Computed values

L12 Mn3Sb (space group Pm-3m); PBEsol; current-weighted electron mean free path at room temperature 4.3 nm; net majority-spin polarisation of the electric current 8 %